Calculated properties

Formula, Symmetry, System, Functional, Remark, Surface energy [J/m2]
TiMoCo (010) surface, Ima2, 11.7 Å film, MACE-MPA-0 (machine-learned potential), -, 2.56
Zr2Si (101) surface, I4/mcm, 6.2 Å film, RPBE, doubtful: it includes the strain energy of another functional's geometry, 1.81